Calculations on the gas-phase reaction Al(C2H5)2(dmap) → Al(CH3N(CH3)CHCH(CH3)O)(C2H5) + C2H6 (dmap: 1-dimethylamino-2-propoxide) with RPBE//PBE0-D3(BJ) (remark: not checked against measurements) yield a heat of reaction, ΔH, at 298 K of 101.9 kJ/mol.
With CCSD(T)//PBE0-D3(BJ), we obtain for the gas-phase reaction Si(NMe2)4 + NH3 → Si(NH2)(NMe2)3 + HNMe2 (remark: not checked against measurements) a ΔrH(298 K) of 9.1 kJ/mol.
Calculations on the gas-phase reaction CoCl2 + NH3 → CoCl(NH2) + HCl with ωB97M(2)//PBE0-D3(BJ) (remark: not checked against measurements) yield a ΔrH(298 K) of 99.1 kJ/mol.
Calculations on the protolytic ligand substitution of TiF<sub>4</sub>(g) with CH<sub>3</sub>CH(CH<sub>3</sub>)OH(g) that produces Ti(CH<sub>3</sub>CH(CH<sub>3</sub>)O)F<sub>3</sub>(g) and releases HF(g) with CCSD(T)//ωB97X-D3(BJ) (remark: the same calculation in ωB97M-V missed its lab check on transition metals' reaction enthalpies) yield a reaction enthalpy ΔH<sub>r</sub> (298 K) of 4.9 kJ/mol.
With r2SCAN-D4//PBE0-D3(BJ), we obtain for the gas-phase reaction SnH3(OSiMe3) → SnH2 + SiMe3(OH) (remark: not checked against measurements) a ΔrH(298 K) of 119.2 kJ/mol.
Calculations on the gas-phase oxidative addition IrCp(CO) + NH3 → IrH(NH2)Cp(CO) with PW6B95-D3(BJ)//ωB97X-D3(BJ) (remark: the same calculation in ωB97M-V missed its lab check on transition metals' reaction enthalpies; strong spin-orbit coupling is left out) yield a reaction enthalpy ΔH<sub>r</sub> (298 K) of -124.1 kJ/mol.
Calculations on the gas-phase reaction Si(OMe)3(O2CH) → SiH(OMe)3 + CO2 with CCSD(T)//PBE0-D3(BJ) (remark: not checked against measurements) yield a ΔrH(298 K) of 85.7 kJ/mol.
With rev-vdW-DF2//PBE0-D3(BJ), we obtain for the gas-phase reaction Ni(CH2CHCH2)2 → Ni + CH2CHCH2CH2CHCH2 (remark: not checked against measurements; a ground state's spin is unsure) a heat of reaction, ΔH, at 298 K of 364.3 kJ/mol.
Calculations on the gas-phase reaction TiBr4 + H2O → TiBr3(OH) + HBr with PBE0-D3(BJ) (remark: not checked against measurements) yield a ΔrH(298 K) of 16.4 kJ/mol and a ΔS<sub>rxn</sub> at 298 K and 1 bar of 33 J/(mol K).
With CCSD(T)//PBE0-D3(BJ), we obtain for the gas-phase reaction MoCl4 → MoCl3 + Cl a heat of reaction, ΔH, at 298 K of 319.0 kJ/mol.
With r2SCAN-D4//ωB97X-D3(BJ), we obtain for the abstraction reaction MoOCl<sub>4</sub> + SiCl<sub>3</sub> → MoOCl<sub>3</sub> + SiCl<sub>4</sub> in the gas phase (remark: the same calculation in ωB97M-V missed its lab check on transition metals' reaction enthalpies) a reaction enthalpy ΔH<sub>r</sub> (298 K) of -211.7 kJ/mol.
With ωB97M(2)//PBE0-D3(BJ), we obtain for the gas-phase reaction Mg(NHMe)2 → MgH(NHMe) + HN=CH2 (remark: not checked against measurements) a ΔrH(298 K) of 146.2 kJ/mol.
With rev-vdW-DF2//PBE0-D3(BJ), we obtain for the gas-phase reaction SiBr3N(CH3)2 → CH3NCH2 + SiHBr3 (remark: not checked against measurements) a heat of reaction, ΔH, at 298 K of 153.0 kJ/mol.
With CCSD(T)//PBE0-D3(BJ), we obtain for the gas-phase reaction BH2(vinyl) → BH + C2H4 (remark: not checked against measurements) a ΔrH(298 K) of 356.2 kJ/mol.
Calculations on the gas-phase reaction Y(NiPr2)3 → YH(NiPr2)2 + iPrN=CMe2 with r2SCAN-D4//PBE0-D3(BJ) (remark: not checked against measurements) yield a ΔrH(298 K) of 177.2 kJ/mol.
With PBE0-D3(BJ), we obtain for the gas-phase reaction Mo(O)HF2 → MoOF + HF (remark: not checked against measurements) a ΔrH(298 K) of 223.6 kJ/mol and a ΔS<sub>rxn</sub> at 298 K and 1 bar of 142 J/(mol K).